First-principles data

We ran r2SCAN+U on Na₂NiSnF₈ (space group Cmmm, #65) and found that its electron mass (along c) is 0.74 m_e, its electron mass (along a) is 0.84 m_e and its electron mass (along b) is 0.91 m_e.
When LiAg₂PdCl₆ (space group P1, #1) is calculated with r2SCAN, the energy above hull is 43 meV/atom, the cohesive energy is 2.80 eV/atom and the density is 3.93 g/cm³.
We ran r2SCAN+rVV10 on PtUSe₄ (space group P2/m, #10) and found that its energy of formation is -0.87 eV/atom.
When CrFe₁₄Al (space group P4/mmm, #123) is calculated with r2SCAN, the mean Bader charge (Cr) is 0.50 e, the mean Bader charge (Fe) is -0.13 e and the mean Bader charge (Al) is 1.33 e.